Calculated properties

* 2H-AlN: HSE06 (partly with r2SCAN force constants) highest phonon frequency ν_max 27.7 THz, direction-averaged vST 6.08 km/s, fast S-wave velocity VS1 averaged over propagation directions 6.35 km/s, compressional wave speed averaged over propagation directions 10.9 km/s
* rutile GeO2 in P42/mnm: DFT (r2SCAN) highest phonon frequency ν_max 26.4 THz, direction-averaged vST 4.49 km/s, fast S-wave velocity VS1 averaged over propagation directions 5.64 km/s, compressional wave speed averaged over propagation directions 9.10 km/s
* monoclinic ZrO2 in P21/c: PBEsol (partly with r2SCAN force constants) highest phonon frequency ν_max 23.8 THz, compressional wave speed averaged over propagation directions 7.54 km/s
* ZnInGaO4 in R3m, ordered model: HSE06 (partly with r2SCAN force constants) highest phonon frequency ν_max 20.3 THz, direction-averaged vST 3.12 km/s, fast S-wave velocity VS1 averaged over propagation directions 3.43 km/s, compressional wave speed averaged over propagation directions 6.48 km/s
* α-Al2O3 in R-3c: PBEsol (partly with r2SCAN force constants) highest phonon frequency ν_max 26.0 THz, direction-averaged vST 6.07 km/s, fast S-wave velocity VS1 averaged over propagation directions 6.51 km/s, compressional wave speed averaged over propagation directions 10.7 km/s
* rutile SnO2: HSE06 (partly with r2SCAN force constants) highest phonon frequency ν_max 23.3 THz, direction-averaged vST 3.41 km/s, fast S-wave velocity VS1 averaged over propagation directions 4.44 km/s, compressional wave speed averaged over propagation directions 7.35 km/s